Simulation summary

At the DD-PBE0 on HSE06 geometries level, the complex formed by a vacancy on the Ga sublattice and N-site O in GaN (charge -1, spin 1/2, about C1 symmetry, nucleus: Ga with 4 N at 1.92 to 1.95 Å, 1.92 Å from the atom with the most spin) (remark: the isotropic part lacks core polarization) shows a ⁶⁹Ga isotropic hyperfine coupling of -99.0 MHz and a Ga-69 dipolar hyperfine constant A_dip (A∥ = A_iso + 2A_dip) of 0.91 MHz.